Calculated properties

triclinic MnPdF₅ (manganese palladium fluoride) (space group No. 2)
functional: r2SCAN
formation energy: -2.2 eV/atom

tetragonal As2 Cr3 O2 Sr2 (space group No. 139)
functional: r2SCAN
formation energy: -1.6 eV/atom

orthorhombic Lu₂Te₃ (lutetium telluride) (space group No. 70)
functional: r²SCAN+rVV10
formation energy: -1.6 eV/atom

tetragonal VCo₂IrH (vanadium cobalt iridium hydride) (space group No. 131)
functional: r2SCAN
formation energy: -0.1 eV/atom

rhombohedral C6 Cd1 I2 (space group No. 166)
functional: r²SCAN+rVV10
formation energy: -0.2 eV/atom

monoclinic Li₃Ni₃MnO₈ (lithium nickel manganese oxide) (space group No. 12)
functional: r²SCAN+U
formation energy: -1.6 eV/atom

tetragonal Ra₇Rh₂O₁₁ (radium rhodium oxide) (space group No. 139)
functional: r2SCAN
formation energy: -2.2 eV/atom

monoclinic Al1 B1 O3 (space group No. 15)
functional: r2SCAN
formation energy: -2.9 eV/atom

hexagonal Hf1 O7 Si1 W1 (space group No. 186)
functional: PBE
formation energy: -2.7 eV/atom

monoclinic Ag1 Cd3 I5 Se1 (space group No. 8)
functional: HSE06
formation energy: -0.7 eV/atom

BaMg4CdP4 (space group P-3m1)
functional: r2SCAN
formation energy: -0.8 eV/atom

tetragonal Ti₂Nb intermetallic (space group No. 139)
functional: PBE
formation energy: 0.1 eV/atom

rhombohedral Cu3 Ge4 O12 Tc1 (space group No. 148)
functional: r2SCAN
formation energy: -1.3 eV/atom

tetragonal B1 C2 Na1 O6 (space group No. 122)
functional: r2SCAN
formation energy: -1.8 eV/atom

trigonal Mg₂HgAs₂ (magnesium mercury arsenide) (space group No. 156)
functional: r²SCAN+rVV10
formation energy: -0.4 eV/atom

trigonal Li₂MgCr₂O₈ (lithium magnesium chromium oxide) (space group No. 147)
functional: r2SCAN
formation energy: -2.2 eV/atom